DFT results

| crystal | space group | case | theory | remark | ΔEf [eV/atom] |
|---|---|---|---|---|---|
| WTiNb2O8 | Cm | - | TM | doubtful: it includes the strain energy of another functional's geometry | -2.51 |
| MgInN | P4/nmm | - | r2SCAN+rVV10 | - | -0.39 |
| Ti6NO | R-3 | - | PBEsol | - | -1.29 |
| Ta3Cr2Rh | P4/mmm | - | PBEsol | - | -0.19 |
| TlHF2 | R-3m | - | LDA | - | -1.81 |
| Ag3TaS3Te | R3m | - | r2SCAN | - | -0.52 |
| LaAuZn2Si | Imm2 | - | r2SCAN | - | -0.61 |
| ordered LaZnSi0.25Ge0.75 | C2 | - | SG4 | - | -0.69 |
| NiCuAl4 | P3m1 | - | PET-OMat-S (machine-learned potential) | - | -0.18 |
| La2RhIn8 | P4/mmm | - | SevenNet-l3i5 (machine-learned potential) | - | -0.50 |
| L12 PtNi3 | - | ferromagnetic order | vdW-DF-cx | doubtful: it includes the strain energy of another functional's geometry | -0.06 |
| TaZnIn2 | P4/mmm | - | WC | doubtful: it includes the strain energy of another functional's geometry | 0.24 |
| MoAu3Ni | C2/c | - | N12 | doubtful: it includes the strain energy of another functional's geometry | 0.24 |
| TaZr3SnO10 | R3m | - | SCAN+rVV10 | doubtful: it includes the strain energy of another functional's geometry | -3.19 |
| NbNi3Si2 | C2/m | - | HSE06 | - | -0.58 |
| HfTi2SnS8 | P3m1 | - | r2SCAN+rVV10 | - | -1.39 |